We ran r²SCAN on the Ru-decorated Σ5(001) twist GB in fcc-Cu (substitutional at Cu site, 3.13 solute atoms/nm²) (remark: the functionals differ on the solute's moment) and found that its μ(Ru solute) is 0.98 Bohr magnetons.